When ZnIn2GeO6 (space group P-6m2) is calculated with MACE-MPA-0 (machine-learned potential), the lowest optical phonon frequency at Γ (imaginary shown as negative) is 58.77 cm^-1.